HfSn2Se6 (C2/m) by DFT (r2SCAN) → directionally averaged hole effective mass (harmonic mean) 0.435 m0
Th4Si3GeSe4 (C2/m) by HISS → mean density of states in a window of roughly ±0.4 eV centred on EF 0.111 states/eV per atom
CaAl2Si2O8 (P-3) by r2SCAN0 → calculated band-gap energy 7.9 eV
ZrVSb (I4/mmm) by DFT (PBEsol) → mean density of states in a window of roughly ±0.2 eV centred on EF 0.634 states/eV per atom, GH 50.55 GPa, VRH Young's modulus 135.2 GPa, single-crystal elastic constant C11 166.1 GPa, single-crystal elastic constant C12 119.0 GPa, single-crystal elastic constant C13 112.3 GPa
Sn3Ge2S10 (P-3m1), -2.4% biaxial strain in (0001), no Poisson relaxation by rev-vdW-DF2 → calculated direct band gap 1.028 eV
W2VC3 (Cm) by DFT (PBEsol) → mean density of states in a window of roughly ±0.2 eV centred on EF 0.548 states/eV per atom, GH 232.3 GPa, VRH Young's modulus 576.0 GPa, orientationally averaged unscreened plasma frequency 4.142 eV, direction-averaged resistivity scaling figure of merit (ρ0λ) 10.89 10⁻¹⁶ Ω m², Poisson's ratio (Hill) 0.240
Hg2Zn2STe2Se (Pm) by hybrid DFT (HSE06) → calculated band-gap energy 0.3 eV
TiNbAs (P4/nmm), lattice parameters set to ScNbAs values by AM05 → mean density of states in a window of roughly ±0.2 eV centred on EF 0.792 states/eV per atom
PdPt5Ag2 (Immm), +0.8% uniaxial strain along [001] by DFT (r2SCAN) → mean density of states in a window of roughly ±0.2 eV centred on EF 0.859 states/eV per atom, ΔE vs. the undeformed cell 0.466 meV per atom, axial stress under uniaxial loading (tensile positive) 1.124 GPa
Pb4ZnS3Se2 (I4mm) by DFT (PBEsol) → average volume per atom 25 Å^3/atom
Co2Zn2Ge (P-3m1) by DFT (r2SCAN) → lowest zone-center optical phonon frequency (negative if imaginary) 116.6 cm^-1
TiZr2S3Se3 (P3m1), on the lattice of HfZr2S3Se3 by vdW-DF3-opt2 → calculated band-gap energy 0.3 eV
Sc4As3S (Cmmm), (001) biaxial strain, ε = -1% by hybrid DFT (HSE06) → average volume per atom 19 Å^3/atom
MgZnSe2 (P-4m2), under an applied pressure of 2 GPa by LC-ωPBE → calculated direct band gap 7.675 eV
Al4AsO3 (I4/mmm) by hybrid DFT (HSE06) → calculated band-gap energy 0.0 eV
Lu4N2S2Se (C2/m) by hybrid DFT (HSE06) → average distance from the Lu site to its first coordination shell 2.208 Å